Computed values

When Ag$_4$BiLi$_2$Rb$_6$Sb$_3$ [Cm] is calculated with HSE06, the mean interatomic distance between bismuth and its 2 nearest neighbouring atoms is 2.774 Å and the mean interatomic distance between antimony and its 2 nearest neighbouring atoms is 2.711 Å.